Ca4GeSe5 (I4, tetragonal); r2SCAN+rVV10; single-axis rms displacement u_rms (Ca, 298 K): 0.099 Å; single-axis rms displacement u_rms (Ge, 298 K): 0.137 Å; single-axis rms displacement u_rms (Se, 298 K): 0.097 Å
Cd3BeS4 (I-42m, tetragonal); DFT (r2SCAN); single-axis rms displacement u_rms (Cd, 298 K): 0.118 Å; single-axis rms displacement u_rms (Be, 298 K): 0.105 Å; single-axis rms displacement u_rms (S, 298 K): 0.100 Å
AgRhS2 (P21/m, monoclinic); DFT (r2SCAN); single-axis rms displacement u_rms (Ag, 298 K): 0.174 Å; single-axis rms displacement u_rms (Rh, 298 K): 0.069 Å; single-axis rms displacement u_rms (S, 298 K): 0.078 Å
Rb2PdSe2 (Immm, orthorhombic); r2SCAN+rVV10; single-axis rms displacement u_rms (Rb, 298 K): 0.141 Å; single-axis rms displacement u_rms (Pd, 298 K): 0.102 Å; single-axis rms displacement u_rms (Se, 298 K): 0.115 Å
Zr2RuPdSb2 (I-42d, tetragonal); DFT (r2SCAN); single-axis rms displacement u_rms (Zr, 298 K): 0.065 Å; single-axis rms displacement u_rms (Ru, 298 K): 0.063 Å; single-axis rms displacement u_rms (Pd, 298 K): 0.069 Å; single-axis rms displacement u_rms (Sb, 298 K): 0.066 Å
TbNi2Ge2 (I4/mmm, tetragonal); DFT (r2SCAN); single-axis rms displacement u_rms (Tb, 298 K): 0.079 Å; single-axis rms displacement u_rms (Ni, 298 K): 0.096 Å; single-axis rms displacement u_rms (Ge, 298 K): 0.085 Å
HfFeRuGe (F-43m); DFT (r2SCAN); single-axis rms displacement u_rms (Hf, 298 K): 0.053 Å; single-axis rms displacement u_rms (Fe, 298 K): 0.061 Å; single-axis rms displacement u_rms (Ru, 298 K): 0.054 Å; single-axis rms displacement u_rms (Ge, 298 K): 0.064 Å
Ba5Er8Zn4O21 (I4/m); DFT (r2SCAN); single-axis rms displacement u_rms (Ba, 298 K): 0.081 Å; single-axis rms displacement u_rms (Er, 298 K): 0.062 Å; single-axis rms displacement u_rms (Zn, 298 K): 0.072 Å; single-axis rms displacement u_rms (O, 298 K): 0.082 Å
LiBa3SbO6 (R-3c); DFT (r2SCAN); single-axis rms displacement u_rms (Li, 298 K): 0.210 Å; single-axis rms displacement u_rms (Ba, 298 K): 0.086 Å; single-axis rms displacement u_rms (Sb, 298 K): 0.067 Å; single-axis rms displacement u_rms (O, 298 K): 0.109 Å
CdThMo3O12 (P63/m, hexagonal); DFT (r2SCAN); single-axis rms displacement u_rms (Cd, 298 K): 0.096 Å; single-axis rms displacement u_rms (Th, 298 K): 0.076 Å; single-axis rms displacement u_rms (Mo, 298 K): 0.083 Å; single-axis rms displacement u_rms (O, 298 K): 0.124 Å
K3SbSe3 (P213, cubic); r2SCAN+rVV10; single-axis rms displacement u_rms (K, 298 K): 0.163 Å; single-axis rms displacement u_rms (Sb, 298 K): 0.145 Å; single-axis rms displacement u_rms (Se, 298 K): 0.150 Å
half-Heusler TiIrAs; DFT (r2SCAN); single-axis rms displacement u_rms (Ti, 298 K): 0.062 Å; single-axis rms displacement u_rms (Ir, 298 K): 0.060 Å; single-axis rms displacement u_rms (As, 298 K): 0.064 Å
MgFeAlO4 (P4122, tetragonal); r2SCAN+U; single-axis rms displacement u_rms (Mg, 298 K): 0.067 Å; single-axis rms displacement u_rms (Fe, 298 K): 0.063 Å; single-axis rms displacement u_rms (Al, 298 K): 0.060 Å; single-axis rms displacement u_rms (O, 298 K): 0.066 Å
LaNiSi (I41md); DFT (r2SCAN); single-axis rms displacement u_rms (La, 298 K): 0.093 Å; single-axis rms displacement u_rms (Ni, 298 K): 0.096 Å; single-axis rms displacement u_rms (Si, 298 K): 0.092 Å
Cs2NaTlF6 (Fm-3m); DFT (r2SCAN); single-axis rms displacement u_rms (Cs, 298 K): 0.125 Å; single-axis rms displacement u_rms (Na, 298 K): 0.115 Å; single-axis rms displacement u_rms (Tl, 298 K): 0.094 Å; single-axis rms displacement u_rms (F, 298 K): 0.142 Å
HfBeSi (P63/mmc, hexagonal); DFT (r2SCAN); single-axis rms displacement u_rms (Hf, 298 K): 0.056 Å; single-axis rms displacement u_rms (Be, 298 K): 0.075 Å; single-axis rms displacement u_rms (Si, 298 K): 0.060 Å
RbV5S8 (Cm, monoclinic); DFT (r2SCAN); single-axis rms displacement u_rms (Rb, 298 K): 0.123 Å; single-axis rms displacement u_rms (V, 298 K): 0.082 Å; single-axis rms displacement u_rms (S, 298 K): 0.081 Å
BaNdInO4 (P21/c, monoclinic); DFT (r2SCAN); single-axis rms displacement u_rms (Ba, 298 K): 0.094 Å; single-axis rms displacement u_rms (Nd, 298 K): 0.075 Å; single-axis rms displacement u_rms (In, 298 K): 0.068 Å; single-axis rms displacement u_rms (O, 298 K): 0.103 Å
BeZnSn2As4 (I-42m, tetragonal); DFT (r2SCAN); single-axis rms displacement u_rms (Be, 298 K): 0.102 Å; single-axis rms displacement u_rms (Zn, 298 K): 0.106 Å; single-axis rms displacement u_rms (Sn, 298 K): 0.090 Å; single-axis rms displacement u_rms (As, 298 K): 0.089 Å
Sr3Zn2P4 (C2/m, monoclinic); DFT (r2SCAN); single-axis rms displacement u_rms (Sr, 298 K): 0.095 Å; single-axis rms displacement u_rms (Zn, 298 K): 0.098 Å; single-axis rms displacement u_rms (P, 298 K): 0.091 Å
Ag2CuFeF7 (C2/c, monoclinic); r2SCAN+U; single-axis rms displacement u_rms (Ag, 298 K): 0.156 Å; single-axis rms displacement u_rms (Cu, 298 K): 0.106 Å; single-axis rms displacement u_rms (Fe, 298 K): 0.091 Å; single-axis rms displacement u_rms (F, 298 K): 0.147 Å
Nb2NiSe2S4 (C2/m, monoclinic); r2SCAN+rVV10; single-axis rms displacement u_rms (Ni, 298 K): 0.097 Å; single-axis rms displacement u_rms (Nb, 298 K): 0.083 Å; single-axis rms displacement u_rms (Se, 298 K): 0.091 Å; single-axis rms displacement u_rms (S, 298 K): 0.094 Å
ZnPo (F-43m); r2SCAN+rVV10; single-axis rms displacement u_rms (Zn, 298 K): 0.140 Å; single-axis rms displacement u_rms (Po, 298 K): 0.117 Å
BaGd2PdO5 (P4/mbm, tetragonal); DFT (r2SCAN); single-axis rms displacement u_rms (Ba, 298 K): 0.086 Å; single-axis rms displacement u_rms (Gd, 298 K): 0.066 Å; single-axis rms displacement u_rms (Pd, 298 K): 0.060 Å; single-axis rms displacement u_rms (O, 298 K): 0.092 Å
ScI3 (scandium iodide) (R-3, rhombohedral); r2SCAN+rVV10; single-axis rms displacement u_rms (Sc, 298 K): 0.132 Å; single-axis rms displacement u_rms (I, 298 K): 0.144 Å
TlAgTe (Pnma, orthorhombic); r2SCAN+rVV10; single-axis rms displacement u_rms (Tl, 298 K): 0.178 Å; single-axis rms displacement u_rms (Ag, 298 K): 0.193 Å; single-axis rms displacement u_rms (Te, 298 K): 0.140 Å
MgB2O4 (magnesium metaborate) (C2/c, monoclinic); DFT (r2SCAN); single-axis rms displacement u_rms (Mg, 298 K): 0.072 Å; single-axis rms displacement u_rms (B, 298 K): 0.061 Å; single-axis rms displacement u_rms (O, 298 K): 0.062 Å
Cr4V2O9 (P-3c1, trigonal); r2SCAN+U; single-axis rms displacement u_rms (Cr, 298 K): 0.055 Å; single-axis rms displacement u_rms (V, 298 K): 0.056 Å; single-axis rms displacement u_rms (O, 298 K): 0.066 Å
ZnCrP2O7 (P-1, triclinic); r2SCAN+U; single-axis rms displacement u_rms (Zn, 298 K): 0.089 Å; single-axis rms displacement u_rms (Cr, 298 K): 0.089 Å; single-axis rms displacement u_rms (P, 298 K): 0.068 Å; single-axis rms displacement u_rms (O, 298 K): 0.095 Å
EuPtSi (P213); DFT (r2SCAN); single-axis rms displacement u_rms (Eu, 298 K): 0.099 Å; single-axis rms displacement u_rms (Pt, 298 K): 0.088 Å; single-axis rms displacement u_rms (Si, 298 K): 0.094 Å
ZnSnSbP (I212121, orthorhombic); r2SCAN+rVV10; single-axis rms displacement u_rms (Zn, 298 K): 0.114 Å; single-axis rms displacement u_rms (Sn, 298 K): 0.101 Å; single-axis rms displacement u_rms (Sb, 298 K): 0.101 Å; single-axis rms displacement u_rms (P, 298 K): 0.098 Å
Cu3NbSe3S (R3m, rhombohedral); DFT (r2SCAN); single-axis rms displacement u_rms (Cu, 298 K): 0.120 Å; single-axis rms displacement u_rms (Nb, 298 K): 0.080 Å; single-axis rms displacement u_rms (Se, 298 K): 0.100 Å; single-axis rms displacement u_rms (S, 298 K): 0.100 Å